According to HSE06 on r²SCAN+rVV10 geometries, B3-type AlN with cation-site occupancies of 8.33% Be and 8.33% Sn (stress-free, one quasi-random Al40Be4Sn4N48 cell) (remark: not checked against measurements) has an E − Ewz of 25.5 meV per formula unit.